Computed values

crystal & symmetry & case & functional & remark & result \\
\hline
m-ZrO2 & - & Ge_Zr defect, net spin moment: 1 μB for charge +1, 0 μB for charge 0 & DD-r2SCAN & - & ΔQ in the one-dimensional configuration coordinate diagram (+1/0) 2.48 amu^½ Å; maximum atomic displacement between charge states +1 and 0 0.13 Å \\
m-HfO2 & - & Hg_Hf defect, net spin moment: 1 μB for charge -1, 0 μB for charge -2 & r2SCAN & - & ΔQ in the one-dimensional configuration coordinate diagram (-1/-2) 2.51 amu^½ Å; maximum atomic displacement between charge states -1 and -2 0.12 Å \\
diamond cubic Si & Fd-3m & Ni on Si's site, net spin 0 μB at charge 0 and 1 μB at charge -1 & DD-r2SCAN & the spin is unsure & ΔQ in the one-dimensional configuration coordinate diagram (0/-1) 2.31 amu^½ Å; maximum atomic displacement between charge states 0 and -1 0.14 Å \\
4H-SiC & P6_3mc, no. 186 & O_i defect, total spin moment of 1 μB in the +1 charge state and 0 μB in the 0 charge state, with a metastable structure in the 0 charge state & r2SCAN & - & ΔQ in the one-dimensional configuration coordinate diagram (+1/0) 3.68 amu^½ Å; maximum atomic displacement between charge states +1 and 0 0.46 Å \\
diamond-cubic Ge & Fd-3m & vacancy of Ge next to interstitial H, net spin 0 μB at charge -1 and 1 μB at charge -2 & HISS & the spin is unsure & ΔQ in the one-dimensional configuration coordinate diagram (-1/-2) 2.82 amu^½ Å; maximum atomic displacement between charge states -1 and -2 0.13 Å \\
β-Si3N4 & - & Mg_Si-V_N associate, N site, CN = 3 (Si), d_avg = 1.73 Å, M = 1 μB (q = 0), 0 μB (q = -1) & HISS & one charge is never the lowest (negative U) & ΔQ in the one-dimensional configuration coordinate diagram (0/-1) 3.65 amu^½ Å; maximum atomic displacement between charge states 0 and -1 0.56 Å \\
zinc-blende InP & - & H_i defect, total spin moment of 1 μB in the 0 charge state and 0 μB in the -1 charge state, with a metastable structure in the 0 charge state & DD-r2SCAN & one charge is never the lowest (negative U) & ΔQ in the one-dimensional configuration coordinate diagram (0/-1) 5.35 amu^½ Å; maximum atomic displacement between charge states 0 and -1 0.39 Å \\
interstitial H near the interface of amorphous HfO2 on amorphous In2O3 & - & 1.7 Å into the amorphous In2O3 from interface 2, bonded to 1 O at charge +1, bonded to 2 In at charge -1 & HSE06 & one site in one model; one charge is only metastable; this method missed its lab check; includes rebonding & ΔQ = (Σ m_i ΔR_i²)^½ between charge states +1 and -1 16.8 amu^½ Å \\